Simulation summary

r²SCAN predicts that hexagonal In2ScGaO6 (space group P-6m2) (in the In2ScAlO6 lattice) has an elastic constant C33 of 303.7 GPa, an elastic constant C44 of 84.14 GPa, a Poisson's ratio (Hill average) of 0.339, a longitudinal speed of sound in a polycrystal of 6.989 km/s, a transverse speed of sound in a polycrystal of 3.448 km/s and an elastic Debye temperature of 505.4 K.